r2SCAN+rVV10 predicts that perovskite BaTiO3 with 1 In for Ti and 1 Nb for Ti in 8 formula units (lowest arrangement found, stress-free, space group Cm) (remark: not checked against measurements) has an avg. bond distance for Ba of 2.858 Å, a d$_{min}$ of Ba bonds of 2.770 Å, an effective co-ordination number of barium of 11.9, a maximum barium offset with respect to its site in the ideal structure of 0.14 Å, an avg. bond distance for Ti of 1.937 Å and a d$_{min}$ of Ti bonds of 1.823 Å.